Mg2Cd3ZnO6 [C2] by PBEsol → transverse elastic wave velocity in the polycrystal 2.188 km s⁻¹, Debye temperature (elastic) 287.0 K
Cs4Au2PSb [Amm2] by r²SCAN+D3(BJ)-ATM → average electron effective mass 0.47 m0
V3W5 [Im-3m] by PET-MAD-S 1.6 (machine-learned potential) → incompressibility 214 GPa
Zr3SiO8 [I-42m] by HSE06 → calculated energy gap 5.68 eV